Task: estimate the DFT (PBE) result for orthorhombic Fe₄Co₂AgAu [No. 47] (superlattice period 2 + 2).
Answer: magnetization M 1.8 Bohr magnetons per atom

Q: What does HSE06@PBE give for a two-dimensional (2D) nanosheet of PbCl₂ (bilayer, one layer rotated by 180°, Cl directly above Cl)?
A: The E_vac − E_CBM is 4.0 eV.

Task: estimate the hybrid DFT (HSE06) result for a sheet of PtSe2 (two layers, parallel, Se over a deeper Se).
Answer: E_vac − E_CBM 4.6 eV

Q: What does PBE+D3(BJ) give for a two-dimensional (2D) nanosheet of PbTl₂GeTe₂ (180°-twisted bilayer, Te-on-Pb stacking)?
A: The length of lattice vector a is 4.465 Å, the avg. NN distance rNN is 2.815 Å, the thickness d from the bottommost to the topmost atom is 21.41 Å and the vertical separation of the two layer centers is 12.12 Å.

Q: What does DFT (r2SCAN) give for rhombohedral Na₂TaNbO₆ [No. 146] (remark: doubtful: it includes the strain energy of another functional's geometry)?
A: The formation energy is -2.8 eV/atom.

Q: What does DFT-LDA give for a two-dimensional (2D) nanosheet of GeBiSbSe₄ (double layer, interlayer rotation 180°, Se over a subsurface Se site)?
A: The density of states within about 0.2 eV of the Fermi energy is 0.117 states/eV per atom.

Q: What does MACE-MPA-0 (machine-learned potential) give for monoclinic ordered Si₀.₃₇₅Ge₀.₃₇₅Sn₀.₂₅ [No. 7] (superlattice period 2 + 2)?
A: The bulk elastic modulus is 64 GPa.

Q: What does DFT (PBE) give for Pt2GeSi [Pmn21]?
A: The formation energy is -0.6 eV/atom.

Q: What does rev-vdW-DF2 give for monoclinic Hf₂S₂SeTe [No. 8]?
A: The formation energy is -1.4 eV/atom.

Q: What does DFT-LDA give for monoclinic K₄Cl₂IBr [No. 10] (superlattice period 1 + 1)?
A: The calculated density is 2.818 g/cc, the avg. NN distance rNN is 3.110 Å, the length of lattice vector a is 7.760 Å, the b-axis length is 4.480 Å, the cell parameter along the c axis is 7.800 Å and the angle between the a and c axes of the conventional cell is 109.4 °.

Q: What does PBE+D3(BJ) give for a sheet of TiS2 (two layers, parallel, S over Ti)?
A: The density of states within about 0.2 eV of the Fermi energy is 0.148 states/eV per atom and the binding energy per unit area between the two layers is 0.424 J m⁻².

Task: estimate the MACE-MPA-0 (machine-learned potential) result for tetragonal NiAgCu₂Al₂ [No. 99] (superlattice period 1 + 1).
Answer: G_VRH 33.65 GPa, polycrystalline Young's modulus (Hill) 92.00 GPa and νH 0.367

Task: estimate the DFT-LDA result for hexagonal Ti₄P₂IBr [No. 187] (superlattice period 1 + 1).
Answer: density of states within about 0.4 eV of the Fermi energy 0.653 states/eV per atom

Q: What does MACE-MPA-0 (machine-learned potential) give for a sheet of GaS (remark: doubtful: it includes the strain energy of another functional's geometry)?
A: The formation energy is -0.7 eV/atom.

Task: estimate the DFT-LDA result for a two-dimensional (2D) nanosheet of HfTe₂ (180°-twisted bilayer, Te-on-Hf stacking).
Answer: density of states within about 0.2 eV of the Fermi energy 0.290 states/eV per atom

Task: estimate the DFT-LDA result for monoclinic NbWGeSi₃ [No. 8].
Answer: calculated band gap 0.0 eV